PBEsol gives the (100) surface of Cu2GeSSe2 (space group Imm2) (11.7 Å film) a surface energy of 0.41 J/m2. PBEsol predicts that the (001) surface of IrBiO4 (space group P21/c) (3.7 Å film) has a surface energy of 0.71 J/m2. AM05 gives the tetragonal Rh₂AgSn₂(100) surface (space group P4/mbm) (film thickness 11.3 Å) (remark: doubtful: it includes the strain energy of another functional's geometry) a surface energy of 1.74 J/m2. r²SCAN gives the monoclinic Sn₆SSe₅(010) surface (space group C2/m) (film thickness 6.3 Å) a surface energy of 0.49 J/m2. r2SCAN+rVV10+SOC gives the trigonal ZrNbAlC(101̄0) surface (space group P3̄m1) (film thickness 8.3 Å) a surface energy of 2.72 J/m2. HSE06 predicts that the tetragonal Cd₄AsSe₂I(100) surface (space group I4̄2m) (film thickness 6.2 Å) has a surface energy of 0.33 J/m2. PBEsol gives the monoclinic Ba₃Ag₄Sn₂(010) surface (space group C2/m) (film thickness 4.8 Å) a surface energy of 0.63 J/m2. PBEsol+D3(BJ) gives the (100) surface of Ga2Al3P5 (space group C2) (17.3 Å film) (remark: doubtful: it includes the strain energy of another functional's geometry) a surface energy of 1.86 J/m2. TM predicts that the tetragonal InSn₂(001) surface (space group I4/mmm) (film thickness 14.7 Å) (remark: doubtful: the cell isn't fully relaxed) has a surface energy of 0.55 J/m2. MACE-MPA-0 (machine-learned potential) gives the rhombohedral BaSrPdGa(112̄0) surface (space group R3m) (film thickness 6.7 Å) a surface energy of 0.47 J/m2. HSE12s predicts that the orthorhombic Au₂Sn₂Sb(010) surface (space group Cmc2₁) (film thickness 6.3 Å) (remark: doubtful: it includes the strain energy of another functional's geometry) has a surface energy of 0.50 J/m2. HSE06 gives the monoclinic V₃PtN(100) surface (space group C2/m) (film thickness 8.8 Å) (remark: doubtful: it includes the strain energy of another functional's geometry) a surface energy of 2.72 J/m2. HSE06 predicts that the (110) surface of Ta2W2VC5 (space group I4/mmm) (6.5 Å film) (remark: doubtful: it includes the strain energy of another functional's geometry) has a surface energy of 1.42 J/m2. PET-OMat-S+D3(BJ) (machine-learned potential) predicts that the rhombohedral RbLaSe₂(112̄0) surface (space group R3̄m) (film thickness 4.4 Å) has a surface energy of 0.57 J/m2. r2SCAN+SOC predicts that the monoclinic Ir₂Sn₃(100) surface (space group C2/c) (film thickness 9.9 Å) (remark: doubtful: it includes the strain energy of another functional's geometry) has a surface energy of 1.06 J/m2. r²SCAN predicts that the (101) surface of Sc3Co2Zn (space group P4/mmm) (8.9 Å film) has a surface energy of 2.03 J/m2. PBEsol gives the monoclinic Ge₃SSeTe(010) surface (space group Cm) (film thickness 7.9 Å) a surface energy of 0.32 J/m2. PBEsol gives the Nb₂Ni₃Si Laves phase(101̄0) surface (film thickness 12.5 Å) a surface energy of 2.72 J/m2. MACE-MPA-0+D3(BJ) (machine-learned potential) gives the trigonal RbCdIrCl₆(112̄0) surface (space group P312) (film thickness 9.8 Å) a surface energy of 0.43 J/m2. PBEsol predicts that the (100) surface of NbW2Mo4 (space group Fmmm) (4.7 Å film) has a surface energy of 3.64 J/m2. vdW-DF3-opt1 predicts that the tetragonal Pt₃Au(110) surface (space group P4/mmm) (film thickness 3.9 Å) (remark: doubtful: it includes the strain energy of another functional's geometry) has a surface energy of 2.10 J/m2. AM05 gives the rhombohedral Cu₇In₆(101̄1) surface (space group R3̄m) (film thickness 13.3 Å) (remark: doubtful: it includes the strain energy of another functional's geometry) a surface energy of 0.96 J/m2. PBEsol gives the orthorhombic Ag₂SnSe₃(010) surface (space group Fdd2) (film thickness 6.4 Å) a surface energy of 0.33 J/m2. PBEsol gives the (110) surface of MgZrRhIn (space group F-43m) (4.6 Å film) a surface energy of 1.41 J/m2. HSE06 predicts that the (11-20) surface of SrBiO3 (space group R-3) (6.1 Å film) has a surface energy of 0.58 J/m2. PET-OMat-S (machine-learned potential) gives the triclinic Pd₁₃Sn₂(010) surface (space group P1̄) (film thickness 11.9 Å) a surface energy of 1.38 J/m2. MACE-MPA-0 (machine-learned potential) predicts that the rhombohedral NiAgCu₂(112̄0) surface (space group R3m) (film thickness 6.6 Å) has a surface energy of 1.20 J/m2. r²SCAN gives the monoclinic Sr₂CuP₂O₈(001) surface (space group C2/m) (film thickness 12.6 Å) (remark: not the ground state) a surface energy of 0.43 J/m2. r²SCAN gives the (100) surface of Cd3Zn2SeTe4 (space group Imm2) (8.8 Å film) a surface energy of 0.26 J/m2. r2SCAN+rVV10 gives the (10-10) surface of WRu5 (space group P-62m) (16.3 Å film) a surface energy of 3.84 J/m2. PBEsol predicts that the tetragonal Li₂BaGeO₄(100) surface (space group I4̄2m) (film thickness 8.1 Å) has a surface energy of 0.86 J/m2. HSE12s gives the tetragonal YZrCo₂(110) surface (space group P4/mmm) (film thickness 6.8 Å) (remark: doubtful: it includes the strain energy of another functional's geometry) a surface energy of 1.59 J/m2.